Simulation summary

rhombohedral Pb1 Se2 Zn1 (R-3m, No. 166) by PBEsol (remark: doubtful) → mean density of states in a window of roughly ±0.2 eV centred on EF 0.055 states/eV per atom
orthorhombic Ag2 Br1 P1 Pb1 (Cmmm, No. 65), on the lattice of K2PbPBr by SCAN (remark: doubtful) → mean density of states in a window of roughly ±0.2 eV centred on EF 0.416 states/eV per atom
La3YC (Pm-3m) by LAK → mean density of states in a window of roughly ±0.2 eV centred on EF 1.345 states/eV per atom
HgGaSSe, sheet by PBEsol → mean density of states in a window of roughly ±0.2 eV centred on EF 0.368 states/eV per atom
orthorhombic C1 Mo1 N1 Ti2 W1 (Imm2, No. 44), +1% biaxial strain in the (001) plane by PBE → mean density of states in a window of roughly ±0.2 eV centred on EF 0.847 states/eV per atom, strain energy 3.603 meV/atom, average in-plane stress (σxx + σyy)/2 (tensile > 0) 4.405 GPa
orthorhombic O4 Ru1 V1 (Cmmm, No. 65) by LAK → mean density of states in a window of roughly ±0.2 eV centred on EF 0.495 states/eV per atom
rhombohedral C1 Nb1 Si1 Ti1 (R3m, No. 160), at 6 GPa by PW91 → mean density of states in a window of roughly ±0.2 eV centred on EF 0.593 states/eV per atom, average band velocity magnitude at EF 4.193 10⁵ m/s
orthorhombic In1 Zn3 (Pmm2, No. 25), on the lattice of CdZn3 by LDA (VWN) → mean density of states in a window of roughly ±0.2 eV centred on EF 0.362 states/eV per atom, average band velocity magnitude at EF 11.48 10⁵ m/s
tetragonal C2 Hf1 Ta1 (P4/mmm, No. 123) by LDA → mean density of states in a window of roughly ±0.2 eV centred on EF 0.272 states/eV per atom, average band velocity magnitude at EF 7.869 10⁵ m/s
monoclinic Ge1 Hf1 Si3 Ti1 (C2, No. 5) by rev-vdW-DF2 → mean density of states in a window of roughly ±0.2 eV centred on EF 0.346 states/eV per atom
L12 triiron aluminide (Pm-3m, No. 221) by r2SCAN → mean density of states in a window of roughly ±0.2 eV centred on EF 0.359 states/eV per atom, average band velocity magnitude at EF 3.644 10⁵ m/s, spin polarization near the Fermi level -46.92 %, highest spin magnetic moment among all atomic sites 2.524 μ_B; vs experimental value: Fe3Al (D03, Fm-3m): ordered moment 1.46 μB (for Fe, 298 K, A site, neutron diffraction)
InGaAs2 (R-3m), on the lattice of InGaTe2 by PBEsol → mean density of states in a window of roughly ±0.2 eV centred on EF 0.767 states/eV per atom, average band velocity magnitude at EF 6.206 10⁵ m/s, intraband plasma frequency ωp (isotropic average) 6.359 eV, unscreened plasma energy in the basal plane 6.309 eV, Drude ħω_p (c-axis component) 6.456 eV, (ρλ)_avg over directions 9.315 10⁻¹⁶ Ω m²
trigonal Al1 As1 Ga1 N1 (P3m1, No. 156), -1% biaxial strain in the (0001) plane by PBE → mean density of states in a window of roughly ±0.2 eV centred on EF 0.139 states/eV per atom, strain energy 1.683 meV/atom, average in-plane stress (σxx + σyy)/2 (tensile > 0) -1.675 GPa
SiC (R3m) by AM05 → mean density of states in a window of roughly ±0.2 eV centred on EF 0.140 states/eV per atom
Sr2TiMnO6 (P4/mmm), on the lattice of Ca2TiMnO6 by AM05 (remark: doubtful) → mean density of states in a window of roughly ±0.2 eV centred on EF 0.101 states/eV per atom, spin polarization near the Fermi level 89.13 %
cubic Co1 Fe1 (Pm-3m, No. 221) by LDA → mean density of states in a window of roughly ±0.2 eV centred on EF 0.865 states/eV per atom, average band velocity magnitude at EF 3.312 10⁵ m/s, spin polarization near the Fermi level -63.67 %, highest spin magnetic moment among all atomic sites 2.587 μ_B; vs experimental value: ordered moment 3.05 μB (ordered CsCl type, for Fe, approximate)